RPBE + defect scattering theory predicts that Co on Si's site in NbSi2 [P6222] (remark: not checked against measurements; the functionals differ widely) has a Tr(Δρ_0)/(3c) (c → 0) of 71.8 μΩ cm per at.%.

r2SCAN + defect scattering theory gives a V_Al center in Os2Al3 [I4/mmm] (Al 4e site) (remark: not checked against measurements; spin-orbit coupling would change it) a Tr(Δρ_0)/(3c) (c → 0) of 57.7 μΩ cm per at.%, an a-axis residual resistivity per atomic percent in the dilute limit of 19.5 μΩ cm per at.% and a specific residual resistivity along the c axis (dilute limit) of 134 μΩ cm per at.%.